Simulation summary

* a-InGaZnO (In:Ga:Zn = 4:2:3), O atom (of a hydroxyl; neighbours Zn at 1.97 Å (which has 4 O), In at 2.15 Å (5 O), Zn at 2.24 Å (4 O); H at 1.005 Å; 1.0 Å from the defect) at interstitial H (charge +1; as a hydroxyl; nearest metals Zn at 2.4 Å, In at 2.5 Å, Zn at 2.6 Å, In at 2.7 Å and Ga at 3.0 Å): LAK on r2SCAN geometries (remark: such values missed their lab check; a learned potential made the glass; the sign means little, as η is near 1) ¹⁷O QCC (C_Q) -4.90 MHz, electric field gradient asymmetry parameter 0.82
* La-substituted wurtzite AlN (16.7% cation-site substitution), (0001) film, -2% biaxial strain, one Al40La8N48 SQS: LDA (remark: not checked against measurements) unit-cell parameter a 3.160 angstrom, c-axis lattice parameter 5.222 angstrom
* β-Si3N4(0001) with 6.0 NH2 and 6.0 NH per nm², recoil ejection of NH from the surface, kick along the outward normal to the group NH as a whole, which has 2 N-Si bonds to the surface and whose N lies 2.35 Å below the highest atom, 1.50 nm² cell at 0 K, one trajectory after a recoil of 11.26 eV: r2SCAN molecular dynamics largest force drawing NH back toward the surface 6.90 eV/Å, distance risen by the NH when the restoring force peaks 0.8 angstrom, polar ejection angle θ of NH at the moment of escape 36 degrees, translational kinetic energy of NH parallel to the surface at the moment of escape 0.14 eV, kinetic energy of the NH group about its centre of mass as it comes free 0.04 eV, slab kinetic energy as NH clears the surface 2.75 eV
* diamond cubic silicon, O_i, charge 0, C2 symmetry, local vibrational mode: the 2nd highest of 2, mostly of atoms other than the defect's O: r2SCAN fraction of the mode's kinetic energy on a Si atom 1.61 Å from the defect's O atom (larger fraction of 2 such atoms) 0.48, squared amplitude of the normalised mass-weighted eigenvector on a Si atom 1.61 Å from the defect O, smaller of 2 such values 0.48
* interstitial Cl in a stack of amorphous Al2O3 between Mo(110) electrodes with 6.2 more O per nm², 2.2 Å from the electrode's outer plane at interface 1, 8.9×10¹³ per cm²: r2SCAN (remark: one site in one model; includes another atom's leaving its site) electrons donated by the defect to the electrode (Bader) -0.40, nearest-neighbor distance of the Cl atom, to Al 2.22 angstrom, chlorine Bader charge -0.85 e
* low-density a-InGaZnO4 (ρ = 5.53 g/cm³), Zn atom (neighbours O at 1.88, 1.92 and 1.93 Å; nearest metal In at 3.09 Å; 2.01 Å from the defect) at an O vacancy (charge +1; the missing O was bonded to 1 In, 1 Ga and 2 Zn; nearest metals Ga at 1.8 Å, Zn at 2.0 Å, In at 2.3 Å, Zn at 2.6 Å and Ga at 3.5 Å): LAK on r2SCAN geometries (remark: a learned potential made the glass; this form is never the stable one in HSE06) local s spin magnetization inside the PAW sphere 0.030 electrons, p-electron spin moment of the atom within its PAW sphere 0.034 electrons, l = 2 spin population in the atom's PAW augmentation sphere 0.008 electrons
* the reaction CHOH* → HCO* + H* on Sc/Si-terminated ScSi(010) (axes c < a < b): harmonic transition-state theory on optB88-vdW//rev-vdW-DF2 (remark: the same calculation in rev-vdW-DF2 missed its lab check on barriers; the program warned about an electronic state) log10(k1/s⁻¹), forward step, T = 200 °C 8.7, log10(k1/s⁻¹), forward step, T = 300 °C 9.6, log10(k1/s⁻¹), forward step, T = 400 °C 10.1, base-10 logarithm of the per-site reverse rate constant in s⁻¹ at 300 °C and unit coverages -4.2
* isolated system of one neutral sodium atom and one neutral silicon atom, lowest-energy spin-unrestricted solution found: scalar-relativistic r2SCAN S² expectation value at an internuclear distance of 2.4 Å 3.75
* NiAs-type nickel bismuthide (P6_3/mmc): r2SCAN + SOC + Boltzmann transport (remark: the same calculation in r2SCAN missed its lab check) ρa(373 K), phonon-limited 15.9 μΩ-cm, phonon-limited electrical resistivity along c at 373 K 21.1 μΩ-cm, direction-averaged phonon-limited resistivity at 373 K 17.3 μΩ-cm
* cyclo-[C(C(CH2)2)CHCHC(CH3)CHCH] on Ru(10-15): optB88-vdW//rev-vdW-DF2 (remark: the same calculation in rev-vdW-DF2 missed its lab check) E_form using CH4 gas and H2 gas as references 6.42 eV
* layered hexagonal (held flat) ZnO with Mg on 58.3% of the cation sites, stress-free, one quasi-random Mg28Zn20O48 cell: r2SCAN (remark: the same calculation in HSE06 missed its lab check) calculated energy band gap (counting any defect levels) 2.42 eV
* Rh(CH2CHCH2)(CO)···Si2H6 precursor complex on the gas-phase oxidative-addition pathway to Rh(CH2CHCH2)(SiH3)2(CO), spin singlet: PW6B95-D3(BJ)//ωB97X-D3(BJ) (remark: not checked against measurements) 298 K enthalpy referenced to the isolated reactants -138.5 kJ mol⁻¹